{"compound": "AgPb (110)", "space_group": "No. 221", "system": "15.5 Å thick layer", "method": "DFT (PBEsol)", "remark": "doubtful: it includes the strain energy of another functional's geometry", "surface formation energy [J m⁻²]": 0.6}
{"compound": "SrBiO2I (100)", "space_group": "No. 63", "system": "5.9 Å thick layer", "method": "HSEsol", "ionization energy [eV]": 7.1}
{"compound": "Sn3Se2Te", "space_group": "No. 164", "system": "neutral Sn-site vacancy (next to 3 Se and 3 Te), 24-site supercell, all Δμ = 0 relative to the elemental phases", "method": "DFT (PBEsol)", "energy of formation [eV]": 0.9}
{"compound": "WMo", "space_group": "Cmmm", "system": "(010) surface, 8.9 Å film", "method": "DFT-LDA", "remark": "doubtful: it includes the strain energy of another functional's geometry", "surface formation energy [J m⁻²]": 3.4}